1. ML tungsten disulfide supported on arsenic (01-12): r2SCAN+rVV10 unrelaxed work of separation 0.376 J/m², spacing 3.26 Å, work function of the contact 4.58 eV, change of vacuum level on adding the sheet -0.109 eV
2. film of hexagonal gallium nitride (10-10) on MgAl2C2 (10-11): r2SCAN+rVV10 work of separation 1.52 J/m², shortest distance across 1.91 Å, interface dipole 0.591 eV
3. Pmc21 InGaN2(100) [wurtzite (11-20)] on Fm-3m CsF(110): r2SCAN+rVV10 work of separation 0.843 J/m², shortest distance across 2.15 Å, interface dipole 2.85 eV
4. lithium fluoride (100) deposited on nickel oxide (100): r2SCAN+rVV10 with HSE06 band edges valence offset (film less substrate) -4.26 eV, conduction offset (film less substrate) 2.96 eV
5. Zr2W3Si (100) surface (P4332): DFT-r2SCAN work function 3.79 eV
6. Er4Ir7Ga6 (100) surface (Im-3m): DFT-r2SCAN surface energy 1.85 J/m2
7. ordered CaSn0.75Ge0.25 (110) surface (Pmm2): DFT-r2SCAN surface energy 0.61 J/m2
8. Pm-3m VRh3(110) on R-3c LaAlO3(11-20): r2SCAN+rVV10 shortest distance across 1.80 Å, interface dipole 0.494 eV
9. Li2SrHfO4 (I-42m): DFT-r2SCAN shear modulus 35 GPa, Young's modulus 91 GPa
10. F-43m CdSe(110) on P21/c As2Se3(010): r2SCAN+rVV10 with HSE06 band edges valence offset (film less substrate) -0.0807 eV, conduction offset (film less substrate) -0.655 eV
11. film of aluminum (111) on boron arsenide (110): r2SCAN+rVV10 (remark: this method failed a lab check: work of separation) work of separation 1.29 J/m²
12. magnesium aluminate (001) covered by molybdenum (110): r2SCAN+rVV10 (remark: this method failed a lab check: a work of adhesion's change between two substrates) work of separation 1.03 J/m², work of adhesion (at most twice the metal's surface energy) 1.03 J/m², contact angle 134 degrees